Computed values

Within r²SCAN, La₄Ni₃Cu (space group Pmm2) is found to have an electrons per atom (filled shells, Cu 3d) of 9.6 and a band centre from the Fermi level (filled shells, Cu 3d) of -3.39 eV.

Sr2RhPd3Ga4 (space group P-4m2) was studied in r²SCAN, where its electrons per atom (filled shells, Ga 4p) equals 2.2 and its band centre from the Fermi level (filled shells, Ga 4p) equals -2.81 eV.

Within r²SCAN+rVV10, C₁₀H₂₈N₃₂O₈ (space group P-1) is found to have an electrons per atom (filled shells, C 2p) of 2.0, a band centre from the valence band top (filled shells, C 2p) of -6.76 eV, an electrons per atom (filled shells, H 1s) of 0.4, a band centre from the valence band top (filled shells, H 1s) of -8.13 eV, an electrons per atom (filled shells, O 2p) of 4.7 and a band centre from the valence band top (filled shells, O 2p) of -4.25 eV.

Within r²SCAN, Tl₃ThF₇ (space group Cmcm) is found to have an electrons per atom (filled shells, Th 5f) of 0.5, a band centre from the valence band top (filled shells, Th 5f) of -3.52 eV, an electrons per atom (filled shells, F 2p) of 5.5 and a band centre from the valence band top (filled shells, F 2p) of -3.22 eV.